DFT results

amorphous InZnO_x (In/Zn = 1/5), O atom (bonded to 4 Zn; 2.84 Å from the defect) at interstitial H (charge +1; as a hydroxyl; nearest metals Zn at 2.4 Å, Zn at 2.4 Å, Zn at 2.5 Å, Zn at 2.6 Å and Zn at 2.7 Å) | r²SCAN (remark: such values missed their lab check; a learned potential made the glass; includes a lasting rearrangement of the glass) | nuclear quadrupole coupling constant C_Q of ¹⁷O: 2.28 MHz | ηQ: 0.78
amorphous InGaO_x (In/Ga = 1/5), O atom (bonded to 1 In and 2 Ga; 3.82 Å from the defect) at interstitial H (charge +1; as a hydroxyl; nearest metals Ga at 2.3 Å, Ga at 2.5 Å, In at 2.5 Å, Ga at 2.6 Å and Ga at 3.0 Å) | r²SCAN (remark: not checked against measurements; a learned potential made the glass; without the cell's charged background, about 0.2 eV higher per unit of positive charge; with the core hole its sign may differ) | O 1s binding energy shift without final-state effects, relative to the O average in the defect-free film: -0.07 eV | initial-state O 1s core-level binding energy shift relative to the same atom in the defect-free structure: -0.06 eV
clean C54 TiSi2(001) surface, surface Si atom (bonded to 3 Ti, and to O of the adsorbate; 0.1 Å above the adsorbate-free surface's top heavy atom) beside reacted MoOCl4 (split into Cl2Mo (on Si and Ti), O (on Si and Ti) and 2 × Cl (on Ti)), coverage 0.64 per nm² | r2SCAN+rVV10 (remark: the thin slab distorts; the surface is metastable, as it has a lower form; other products may be lower) | minimum Si–Ti bond length: 2.65 Å | largest bonded Si–Ti distance: 3.00 Å | length of the Si-O bond to the adsorbed species: 1.71 Å
the aqueous conversion of [Ge(C7H4O3)(OH)4]²⁻ (octahedral, singlet, ligand bound by 1 carboxyl O and 1 phenolic O) to [Ge(C7H4O3)(OH)4]²⁻ (trigonal bipyramidal, singlet, ligand bound by 1 phenolic O), ligand, in any protonation state: salicylate | PBE0-D3(BJ)/SMD//B3LYP-D4 with no outer waters (remark: not checked against measurements) | ΔG⦵ at 25 °C: 8.3 kJ mol⁻¹
4H-SiC, (Sc_Si–C_Si) defect complex, 4H polytype, charge -1, C1 symmetry, local vibrational mode: the 3rd highest of 5, in a phonon gap | r²SCAN | fraction of the mode's kinetic energy on one C atom 1.71 Å from the defect C (larger fraction of 2 such atoms): 0.22 | fraction of the mode's kinetic energy on a C atom 1.71 Å from the defect C (smaller fraction of 2 such atoms): 0.20 | mode kinetic energy fraction on the defect C: 0.14 | proportion of the vibrational mode's kinetic energy localised on one carbon atom 1.60 Å from the defect's carbon: 0.11 | proportion of the vibrational mode's kinetic energy localised on one carbon atom 1.65 Å from the defect's carbon: 0.03
monoclinic HfO2 in P21/c, W on Hf's site next to a vacancy of Hf, charge -1, spin 1/2, about C1 symmetry, nucleus: O with 4 Hf at 2.12 to 2.25 Å, 2.74 Å from the atom with the most spin | HSE (remark: this charge is never the stable one) | Fermi contact hyperfine coupling a_iso of ¹⁷O: -4.04 MHz | ¹⁷O anisotropic hfi parameter (A∥ − a)/2: -3.24 MHz | ¹⁷O NQCC: -0.59 MHz | quadrupolar asymmetry parameter ηQ: 0.28 | site spin magnetisation (Voronoi-cell integration): 0.016 electrons | local s-channel spin population (PAW-sphere projection): 0.001 electrons
zinc-blende SiGe, (V_Si–Sn_Ge) defect complex, an ordered alloy, charge 0, spin 1, about C3v symmetry, nucleus: Si with 4 Ge at 2.39 to 2.41 Å, 2.4 Å from the atom with the most spin, mean of 6 alike | HSE (remark: the ground state is unsure; probably depends on the cell's size) | site spin magnetisation (Voronoi-cell integration): 0.040 electrons | local s-channel spin population (PAW-sphere projection): 0.001 electrons | local p-channel spin population (PAW-sphere projection): 0.013 electrons | d contribution to the site's PAW-sphere spin magnetisation: 0.002 electrons
cubic Y2O3 in Ia-3, Ca on Y's site next to Si on Y's site, in its lowest form at each charge | HSE (remark: the pair may not be bound; not checked against measurements) | P_min (q = -2, EF at VBM), lowest principal value of the elastic dipole tensor Pij (P > 0 for expansion): -2.6 eV | intermediate principal value of the elastic dipole tensor (positive = expansive) for charge state -2, Fermi level at the VBM: -0.5 eV | elastic dipole tensor, max. principal value (q = -2, EF at VBM, > 0 for expansion): 15.1 eV